First-principles data

Formula & Space group & Functional & Result \\
\hline
AlAs₂In₂Sb & P3m1 & r²SCAN & unit cell dimension a 4.318 Å; c 10.67 Å; volumetric mass density 5.089 g/cm³; ⟨d_NN⟩ 2.623 Å; minimum distance from In to its nearest neighbors 2.627 Å; largest In–ligand distance in the first coordination shell 2.744 Å \\
CoCs₂F₆Li & P3̄m1 & PBE+U & unit cell dimension a 6.371 Å; c 5.091 Å \\